formula  symmetry  expt.  theory  result
La2Te  I4/mmm, no. 139  -  r²SCAN  ρ_calc 6.95 g/cm3; decomposition energy (negative if stable) 10 meV/atom; cohesive energy E_c 4.59 eV atom⁻¹; density of states at the Fermi level 0.90 per eV per atom
Ag2ZnSnTe3Se  Cm  -  r²SCAN+rVV10  ρ_calc 5.95 g/cm3; decomposition energy (negative if stable) 74 meV/atom; cohesive energy E_c 2.97 eV atom⁻¹
SnPO4F  Pnma, no. 62  -  r²SCAN  ρ_calc 4.31 g/cm3; decomposition energy (negative if stable) -5 meV/atom; cohesive energy E_c 4.99 eV atom⁻¹
TiCrPdO6  P4_2nm, no. 102  -  r²SCAN  ρ_calc 5.49 g/cm3; decomposition energy (negative if stable) 42 meV/atom; cohesive energy E_c 5.19 eV atom⁻¹
Mn2Li2Si2O7  Ama2, no. 40  -  r²SCAN+U+rVV10  ρ_calc 3.22 g/cm3; decomposition energy (negative if stable) 97 meV/atom
GaCo5Mn4  P4/mmm, no. 123  -  r²SCAN  ρ_calc 8.37 g/cm3; decomposition energy (negative if stable) 60 meV/atom; cohesive energy E_c 4.08 eV atom⁻¹; density of states at the Fermi level 0.63 per eV per atom
betaII-trilithium vanadate  -  -  r²SCAN  ρ_calc 2.68 g/cm3; decomposition energy (negative if stable) -155 meV/atom; cohesive energy E_c 5.14 eV atom⁻¹
molybdenum oxide trifluoride (MoOF3)  P2_1/c, no. 14  -  r²SCAN  ρ_calc 3.95 g/cm3; decomposition energy (negative if stable) 44 meV/atom; cohesive energy E_c 4.76 eV atom⁻¹
TaInSr2O6  I4/m, no. 87  -  r²SCAN  ρ_calc 7.01 g/cm3; decomposition energy (negative if stable) 7 meV/atom; cohesive energy E_c 6.07 eV atom⁻¹
ScYSiO5  C2/c, no. 15  -  r²SCAN  ρ_calc 4.04 g/cm3; decomposition energy (negative if stable) 0 meV/atom; cohesive energy E_c 6.99 eV atom⁻¹
Cu3CaO4  Pm-3n, no. 223  -  r²SCAN+U  ρ_calc 5.71 g/cm3; decomposition energy (negative if stable) -10 meV/atom
SrPt3O6  Cmmm  -  r²SCAN+rVV10  ρ_calc 10.43 g/cm3; decomposition energy (negative if stable) 27 meV/atom; cohesive energy E_c 4.95 eV atom⁻¹
CuAsSe  Pmn2_1, no. 31  CuAsSe (Pbcn): density = 5.5 g/cm³ (single crystal, measured density)  r²SCAN  ρ_calc 6.38 g/cm3; decomposition energy (negative if stable) 109 meV/atom; cohesive energy E_c 3.16 eV atom⁻¹; density of states at the Fermi level 0.39 per eV per atom
AlPt2Cr2Ge  P-6m2, no. 187  -  r²SCAN  ρ_calc 11.04 g/cm3; decomposition energy (negative if stable) -29 meV/atom; cohesive energy E_c 4.87 eV atom⁻¹; density of states at the Fermi level 0.33 per eV per atom
Ca2ZnGe2O7  P-421m  -  r²SCAN  ρ_calc 4.10 g/cm3; decomposition energy (negative if stable) 29 meV/atom; cohesive energy E_c 5.13 eV atom⁻¹
anorthite (CAS2)  P-1, no. 2  density = 2.8 g/cm³ (anorthite, specific gravity)  r²SCAN+rVV10  ρ_calc 2.80 g/cm3; decomposition energy (negative if stable) 30 meV/atom; cohesive energy E_c 6.52 eV atom⁻¹
BiCs3O3  P2_13, no. 198  -  r²SCAN+rVV10  ρ_calc 5.73 g/cm3; decomposition energy (negative if stable) -106 meV/atom; cohesive energy E_c 3.46 eV atom⁻¹
Ga2Ni3Zr  P6/mmm, no. 191  -  r²SCAN  ρ_calc 8.13 g/cm3; decomposition energy (negative if stable) 97 meV/atom; cohesive energy E_c 4.65 eV atom⁻¹; density of states at the Fermi level 0.56 per eV per atom
Cu3Au-type SnPt3  -  -  MS2  ρ_calc 18.17 g/cm3; density of states at the Fermi level 0.32 per eV per atom
strontium pyroniobate (Sr2Nb2O7)  P-1, no. 2  Sr2Nb2O7 (Cmc21): density = 5.206 g/cm³ (from XRD lattice parameters)  r²SCAN  ρ_calc 4.80 g/cm3; decomposition energy (negative if stable) 71 meV/atom; cohesive energy E_c 6.43 eV atom⁻¹
SnZrSc  P4/nmm, no. 129  -  r²SCAN  ρ_calc 5.93 g/cm3; decomposition energy (negative if stable) 1 meV/atom; cohesive energy E_c 4.95 eV atom⁻¹; density of states at the Fermi level 0.54 per eV per atom
La2Ni3Ga  P63/mmc  -  r²SCAN  ρ_calc 7.16 g/cm3; decomposition energy (negative if stable) 57 meV/atom; cohesive energy E_c 4.50 eV atom⁻¹; density of states at the Fermi level 0.80 per eV per atom
YMo16O44  P1  -  r²SCAN+U  ρ_calc 4.06 g/cm3; decomposition energy (negative if stable) 3 meV/atom
Tm2GeTe  R-3m, no. 166  -  r²SCAN+rVV10  ρ_calc 8.59 g/cm3; decomposition energy (negative if stable) -34 meV/atom; density of states at the Fermi level 0.11 per eV per atom
SnY3C  Pm-3m, no. 221  -  optB86b-vdW  ρ_calc 5.76 g/cm3; decomposition energy (negative if stable) -46 meV/atom; density of states at the Fermi level 0.43 per eV per atom
ZnLu2N  Cmcm, no. 63  -  r²SCAN  ρ_calc 10.34 g/cm3; decomposition energy (negative if stable) 99 meV/atom; cohesive energy E_c 4.82 eV atom⁻¹; density of states at the Fermi level 0.37 per eV per atom
dirubidium molybdate (Rb2MoO4)  C2/m, no. 12  density = 3.877 g/cm³ (I, monoclinic, X-ray powder diffraction)  r²SCAN+rVV10  ρ_calc 4.01 g/cm3; decomposition energy (negative if stable) -141 meV/atom; cohesive energy E_c 5.02 eV atom⁻¹
V3TiB8  P6/mmm, no. 191  -  r²SCAN  ρ_calc 5.01 g/cm3; decomposition energy (negative if stable) 2 meV/atom; cohesive energy E_c 6.54 eV atom⁻¹; density of states at the Fermi level 0.33 per eV per atom
VHgLiO4  Cmcm, no. 63  -  r²SCAN+U  ρ_calc 5.84 g/cm3; decomposition energy (negative if stable) 26 meV/atom
GaCuBa2  R3m, no. 160  -  LDA  ρ_calc 4.93 g/cm3; decomposition energy (negative if stable) 11 meV/atom; density of states at the Fermi level 0.79 per eV per atom
PdSr8N4  R-3m, no. 166  -  r²SCAN+rVV10  ρ_calc 4.00 g/cm3; decomposition energy (negative if stable) 28 meV/atom; cohesive energy E_c 3.70 eV atom⁻¹; density of states at the Fermi level 0.25 per eV per atom
AlZnNa  Pnma, no. 62  -  r²SCAN  ρ_calc 3.20 g/cm3; decomposition energy (negative if stable) 17 meV/atom; cohesive energy E_c 2.07 eV atom⁻¹; density of states at the Fermi level 0.21 per eV per atom